Calculated properties

Compound	Symmetry	Method	Remark	Optical absorption edge at 1 μm⁻¹ (direct transitions only) [eV]	Calculated offset of the absorption onset above the band gap [eV]	Optical absorption edge at 10 μm⁻¹ (direct transitions only) [eV]	589 nm absorption coefficient due to k-conserving transitions [per μm]	Ideal PCE at 0.5 μm absorber thickness (direct transitions only) [%]
La$_2$YRhO$_6$	P2$_1$/c, #14	r2SCAN shifted to the HSE06 gap	-	3.88	0.25	4.35	0.00	0.2
PdB$_2$O$_4$	I$\bar{4}$2d, #122	r2SCAN shifted to the HSE06 gap	-	3.36	0.44	3.93	0.00	2.0
Ca$_2$Te$_3$O$_8$	P$\bar{1}$, #2	r2SCAN shifted to the HSE06 gap	-	4.40	0.06	4.68	0.00	0.0
K$_4$TlI$_5$	I4/m, #87	r2SCAN shifted to the HSE06 gap + SOC	-	3.58	0.00	3.58	0.00	1.0
C$_6$H$_4$CuN$_5$	P$\bar{1}$, #2	r2SCAN+rVV10 shifted to the HSE06 gap	-	3.08	0.02	3.22	0.00	3.6
PrMnGeO$_5$	P$\bar{1}$, #2	r2SCAN+U shifted to the HSE06 gap	4f levels left out	3.23	0.24	4.17	0.00	2.1
C$_{11}$H$_6$F$_5$NO$_2$	P$\bar{1}$, #2	r2SCAN+rVV10 shifted to the HSE06 gap	-	3.73	0.19	3.79	0.00	0.6
Na$_2$MgCo$_3$O$_8$	C2/m, #12	r2SCAN+U shifted to the HSE06 gap	-	3.03	0.18	3.22	0.00	4.1
C$_{21}$H$_{14}$BrClN$_2$	P$\bar{1}$, #2	r2SCAN+rVV10 shifted to the HSE06 gap	-	4.09	0.07	4.13	0.00	0.0
Rb$_4$Ac$_3$PuS$_8$	R$\bar{3}$m, #166	r2SCAN+rVV10 shifted to the HSE06 gap	-	3.17	0.33	4.48	0.00	1.6
Sc$_3$SeBr$_7$	P3m1, #156	r2SCAN+rVV10 shifted to the HSE06 gap	-	3.57	0.13	3.75	0.00	1.0
NaNd(SeO$_4$)$_2$	I$\bar{4}$m2, #119	r2SCAN shifted to the HSE06 gap	4f levels left out	6.36	0.58	6.91	0.00	0.0
Ag$_2$Pb$_2$NpO$_6$	C2/m, #12	r2SCAN shifted to the HSE06 gap	-	3.53	0.57	3.74	0.00	1.5
Cd(XeF$_2$)(BF$_4$)$_2$	P2$_1$/c, #14	r2SCAN+rVV10 shifted to the HSE06 gap	-	5.28	0.37	6.65	0.00	0.0
NaMn(SO4)2	P-1	r2SCAN+U shifted to the HSE06 gap	-	2.96	0.25	3.87	0.00	4.5
BaErF$_5$	C2/c, #15	r2SCAN shifted to the HSE06 gap	4f levels left out	9.74	0.12	10.15	0.00	0.0